DFT results

[PBE0-D3(BJ)//ωB97X-D3(BJ)] gas-phase ion-pair formation e⁻ + AlPhCl2 → AlPhCl⁺ + Cl⁻ + e⁻ (remark: not checked against measurements): thermochemical threshold energy at 0 K = 8.34 eV
[ωB97M-V//ωB97X-D3(BJ)] the gas-phase ion-pair formation e⁻ + GaOBr → GaO⁺ + Br⁻ + e⁻ (remark: not checked against measurements; unsure, as CCSD(T) disagrees): thermochemical threshold energy at 0 K = 9.57 eV
[HSE06 (partly with r²SCAN force constants) + T-matrix and Boltzmann transport] cubic InP (space group F-43m), F_P, charge +2, F relaxed off the site, no free-carrier scattering, 1e20 defects/cm³, 300 K, relaxation-time approximation (remark: the same calculation in r2SCAN missed its lab check on dopants that give free carriers; the defect's scattering is probably a little low; rough, as a distortion around the defect is nearly unstable): phonon frequency (below which 50% of the heat is carried) = 0.75 THz, phonon mean free path (below which 50% of the heat is carried) = 610 nm
[PBE0-D3(BJ)] gas-phase reaction SnMe3(NHtBu) → SnMe3 + NHtBu: Sn-N distance to the leaving ligand in the reactant = 2.043 Å, total Wiberg-Mayer bond order to the leaving ligand = 0.82, relaxed force constant of the bond that breaks = 252 N/m, Bader charge on the leaving ligand in the reactant = -0.56 e, electronic dissociation energy to unrelaxed fragments = 302 kJ/mol
[RPBE//rev-vdW-DF2] surface reaction CH2NH(a) → CH2(a) + NH(a) on Si-terminated MnP-structured RhSi(011) (axes b < a < c): activation barrier from the adsorbed reactant = 1.57 eV, energy of the transition state relative to the gas-phase reactant = 0.77 eV
[ωB97M-V//ωB97X-D3(BJ)] gaseous OsO2F, name: fluorodioxoosmium (remark: spin-contaminated): Os 5d share of the orbital emptied by vertical ionization = 61 %, O 2p share of the orbital emptied by vertical ionization = 26 %, F 2p share of the orbital emptied by vertical ionization = 10 %, root-mean-square radius of the orbital emptied by vertical ionization = 1.4 Å
[r²SCAN+rVV10//rev-vdW-DF2] decomposition of adsorbed Ti(HN(CH3)2)(NH) to adsorbed Ti(NH) and HN(CH3)2 species on the N/Ti-terminated (100) surface of TiN (remark: this method puts whole depositions too far uphill): reaction energy (each species adsorbed separately) = 0.46 eV
[harmonic transition-state theory on r²SCAN+rVV10//rev-vdW-DF2] (CH3)3CNH2* → (CH3)3CNH* + H* on the Al-terminated Al3Ta(110) surface (remark: the same calculation in rev-vdW-DF2 missed its lab check on barriers): log10 of the forward rate constant in s⁻¹ (200 °C) = 1.7, log10 of the forward rate constant in s⁻¹ (300 °C) = 3.8, log10 of the forward rate constant in s⁻¹ (400 °C) = 5.2, log10 of the backward rate constant in s⁻¹ (300 °C, per site at unit coverages) = 2.1, log10 of the reaction probability per collision from the gas (300 °C) = -3.1
[PBEsol ΔSCF on r²SCAN+rVV10 geometries] pristine cobalt (0001) substrate, surface Co atom (bonded to 9 Co, and to N and F of the adsorbate; 0.3 Å above the adsorbate-free surface's top heavy atom) beside reacted NF3 (split into N (on Co) and 3 × F (on Co)), coverage 1.19 per nm² (remark: its lab check passed, but had no case like this; its calibration, in a metal, may not carry over; other products may be lower; about the mean of a spin-split line): core-level Co 2p3/2 binding energy (from the Fermi level, calibrated to one measured line) = 778.16 eV
[r2SCAN meta-GGA] In-Zn-O in the amorphous phase (In:Zn at. ratio 1:1), O atom (bonded to 4 In; 2.97 Å from the defect) at interstitial H (charge -1; as H on metal; nearest metals Zn at 1.7 Å, In at 1.9 Å, Zn at 2.5 Å, Zn at 3.2 Å and In at 3.3 Å) (remark: such values missed their lab check; a learned potential made the glass; usually not the lowest form at this charge): quadrupole coupling C_Q of ¹⁷O = 1.10 MHz, field-gradient asymmetry η = 0.75
[DFT (PBEsol)] Ni3Si (space group Pm-3m), Ni_i (remark: not checked against measurements): effective formation energy (stoichiometric crystal at 300 °C) = 3.58 eV
[PBE0-D3(BJ)/SMD//B3LYP-D4] aqueous-phase Si–O bond scission by HF + H3O⁺ in the SiO2 model cluster Si(OH)3-OSi(OH)F2, 3 further explicit waters, etchant at 1 mol/L, its parts already together, an alternative to the lowest path found, associative path (remark: this method missed its lab check): Gibbs energy barrier at 25 °C (largest rise from the reactants or any minimum reached first) = 61.8 kJ/mol